{"formula": "Pd2SrSi2", "sg": "I4/mmm, No. 139", "xc": "HSEsol", "average DOS within approximately ±0.2 eV of the Fermi level [states/eV per atom]": 0.464}
{"formula": "SrCaAg", "sg": "C2/m", "xc": "PBEsol+D3(BJ)", "average DOS within approximately ±0.2 eV of the Fermi level [states/eV per atom]": 0.725}
{"formula": "CuPd2Zr", "sg": "Pmmn, No. 59", "xc": "HLE17", "average DOS within approximately ±0.2 eV of the Fermi level [states/eV per atom]": 0.453}
{"formula": "MnY6As2", "sg": "P-62m, No. 189", "xc": "r²SCAN", "average DOS within approximately ±0.2 eV of the Fermi level [states/eV per atom]": 0.356, "electron spin polarization in an energy window around E_F [%]": 27.48, "largest local magnetic moment (spin contribution) [μ_B]": 3.855}
{"formula": "(110) Hg2Rb4O surface", "sg": "C2/m, No. 12", "case": "8.2 Å slab", "xc": "r²SCAN", "average DOS within approximately ±0.2 eV of the Fermi level [states/eV per atom]": 0.498}
{"formula": "(100) UPAs surface", "sg": "P4/nmm, No. 129", "case": "5.7 Å slab", "xc": "PBEsol", "average DOS within approximately ±0.2 eV of the Fermi level [states/eV per atom]": 1.660, "electron spin polarization in an energy window around E_F [%]": 83.17, "largest local magnetic moment (spin contribution) [μ_B]": 1.758}
{"formula": "Ni3Cu4", "sg": "C2/m", "xc": "BEEF-vdW", "average DOS within approximately ±0.2 eV of the Fermi level [states/eV per atom]": 0.768}
{"formula": "(100) Fe2P surface", "sg": "Pnma, No. 62", "case": "11.0 Å slab", "xc": "r²SCAN", "average DOS within approximately ±0.2 eV of the Fermi level [states/eV per atom]": 0.656, "electron spin polarization in an energy window around E_F [%]": -46.02, "largest local magnetic moment (spin contribution) [μ_B]": 2.747}
{"formula": "ZnMn2C", "sg": "R3m, No. 160", "xc": "r²SCAN", "average DOS within approximately ±0.2 eV of the Fermi level [states/eV per atom]": 0.402, "average v_F [10⁵ m/s]": 3.357, "electron spin polarization in an energy window around E_F [%]": -41.30, "largest local magnetic moment (spin contribution) [μ_B]": 2.598}
{"formula": "YTaGe", "sg": "P4/nmm", "case": "(100) surface, 6.0 Å film", "xc": "HSEsol+SOC", "average DOS within approximately ±0.2 eV of the Fermi level [states/eV per atom]": 0.893}
{"formula": "(110) BiRuSc2 surface", "sg": "P4/mmm, No. 123", "case": "4.6 Å slab", "xc": "r²SCAN", "average DOS within approximately ±0.2 eV of the Fermi level [states/eV per atom]": 0.732}
{"formula": "(100) Mo3Ti2Si4 surface", "sg": "P21/c, No. 14", "case": "12.3 Å slab", "xc": "r2SCAN+SOC", "average DOS within approximately ±0.2 eV of the Fermi level [states/eV per atom]": 0.667}